Computed values

With r²SCAN, we obtain for the yttrium scandium zirconium nitride Y₂ScZr₃N₆ (space group C2/m, no. 12) a shortest nearest-neighbor distance of 2.260 Å.

With r²SCAN, we obtain for Y3CoTe (space group P21/m) a shortest nearest-neighbor distance of 2.349 Å.

With HSE06, we obtain for K₂HSBr (space group P2₁/m, no. 11) a shortest nearest-neighbor distance of 1.344 Å.

With GGA-PBEsol, we obtain for Au3In2Sn (space group P21/m) a shortest nearest-neighbor distance of 2.725 Å.

Calculations on ordered In₀.₂₅Al₀.₇₅P (space group Cm, no. 8) with HSE06 yield a shortest nearest-neighbor distance of 2.347 Å.

With GGA-PBEsol, we obtain for CsTaSBr₄ (space group C2, no. 5) a shortest nearest-neighbor distance of 2.174 Å.

Calculations on Pb₄SnSTe₄ (space group Cm, no. 8) with GGA-PBEsol yield a shortest nearest-neighbor distance of 2.919 Å.

With GGA-PBEsol, we obtain for the Ba-Sr-Ca compound BaSr₄Ca₈ (space group C2/m, no. 12) a shortest nearest-neighbor distance of 3.908 Å.

Calculations on the Sr-Cu-In compound Sr₃Cu₂In₄ (space group C2/m, no. 12) with r²SCAN yield a shortest nearest-neighbor distance of 2.742 Å.

Calculations on the scandium vanadium oxide Sc₂V₃O₈ (space group C2/m, no. 12) with r²SCAN yield a shortest nearest-neighbor distance of 1.912 Å.

Calculations on CdZn3S4 (space group Cm) with HSE06 yield a shortest nearest-neighbor distance of 2.331 Å.

Calculations on the silver fluoride Ag₂F₅ (space group C2/c, no. 15) with GGA-PBEsol yield a shortest nearest-neighbor distance of 2.045 Å.

With r²SCAN, we obtain for the rubidium sodium mercury fluoride RbNaHgF₆ (space group P312, no. 149) (remark: doubtful: the cells may differ in a second way, such as a distortion that only some of them made, so their differences needn't come from the stated change) a shortest nearest-neighbor distance of 2.080 Å.

With r²SCAN, we obtain for the Mg-Cu compound MgCu₅ (space group C2/m, no. 12) a shortest nearest-neighbor distance of 2.512 Å.

With r²SCAN, we obtain for the Au-Ag-In compound Au₇Ag₂In₂ (space group C2/m, no. 12) a shortest nearest-neighbor distance of 2.732 Å.

With r²SCAN, we obtain for the hafnium selenide Hf₂Se₃ (space group C2/c, no. 15) a shortest nearest-neighbor distance of 2.640 Å.

With r²SCAN, we obtain for the niobium titanium carbide Nb₂Ti₃C₅ (space group C2/m, no. 12) a shortest nearest-neighbor distance of 2.133 Å.

Calculations on Mg2Au2Ag3 (space group C2/m) with r²SCAN yield a shortest nearest-neighbor distance of 2.791 Å.

With r²SCAN, we obtain for the rhodium cobalt selenide Rh₂CoSe₆ (space group C2/m, no. 12) a shortest nearest-neighbor distance of 2.374 Å.

Calculations on SnSi₆C (space group Cm, no. 8) with r²SCAN yield a shortest nearest-neighbor distance of 1.907 Å.

Calculations on the Ag-Cu-Au-Sn compound AgCu₃Au₄Sn₄ (space group C2/m, no. 12) with r²SCAN yield a shortest nearest-neighbor distance of 2.656 Å.

With r²SCAN, we obtain for Sc2FeSi2 (space group C2/m) a shortest nearest-neighbor distance of 2.250 Å.

With HSE06, we obtain for the calcium bismuth oxide CaBiO₃ (space group P2₁/c, no. 14) a shortest nearest-neighbor distance of 2.083 Å.

Calculations on the iron palladium antimonide Fe₂Pd₈Sb (space group C2/m, no. 12) with r²SCAN yield a shortest nearest-neighbor distance of 2.556 Å.